PET-OMat-S (machine-learned potential) predicts that the (101) facet of RuCo4Si5 (P4/mmm, No. 123) (11.1 Å slab) has a surface energy σ of 1.73 J/m2.
PET-OMat-S (machine-learned potential) predicts that the (110) facet of Cu2CdSiS2Te2 (Fmm2, No. 42) (5.8 Å slab) has a surface energy σ of 0.23 J/m2.
SevenNet-0 (machine-learned potential) gives the (10-10) facet of Ta2Ni3Zn (P6_3/mmc, No. 194) (12.6 Å slab) a surface energy σ of 2.04 J/m2.
SevenNet-l3i5 (machine-learned potential) predicts that the (001) facet of Pt6Ni5P (Immm, No. 71) (11.5 Å slab) has a surface energy σ of 1.73 J/m2.
SevenNet-0+D3(BJ) (machine-learned potential) predicts that the (010) surface of ZrO2 (C2/m) (10.4 Å film) has a surface energy σ of 1.60 J/m2. Measurements on ZrO2 (monoclinic, P21/c) find a mean surface energy of 2.9 J/m² (surface enthalpy, hydrated surface, averaged over facets, calorimetry on nanoparticles).
PET-OMat-S (machine-learned potential) predicts that the (10-10) surface of Ni2AgIn2 (P-3m1) (11.2 Å film) (remark: doubtful: the cell's symmetry or starting geometry may have kept it from a lower structure) has a surface energy σ of 1.14 J/m2.
MS1 gives the (010) surface of ScVO4 (P2/c) (15.6 Å film) (remark: doubtful: it includes the strain energy of another functional's geometry) a surface energy σ of 0.31 J/m2.
PET-OMat-S (machine-learned potential) predicts that the (010) facet of CsCl2 (C2/m, No. 12) (4.7 Å slab) has a surface energy σ of 0.14 J/m2.
PBEsol predicts that the (010) facet of Y2FeNiGe4 (Amm2, No. 38) (6.1 Å slab) (remark: doubtful: the cells may differ in a second way, such as a distortion that only some of them made, so their differences needn't come from the stated change) has a surface energy σ of 1.44 J/m2.
optPBE-vdW predicts that the (10-10) surface of RhGe4 (P3121) (14.3 Å film) (remark: doubtful: it includes the strain energy of another functional's geometry) has a surface energy σ of 1.04 J/m2.
optPBE-vdW predicts that the (11-20) surface of RbZnP (P63/mmc) (4.1 Å film) (remark: doubtful: it includes the strain energy of another functional's geometry) has a surface energy σ of 0.45 J/m2.
r2SCAN predicts that the (11-20) facet of AuPd2InSn2 (P-3m1, No. 164) (6.8 Å slab) has a surface energy σ of 0.67 J/m2.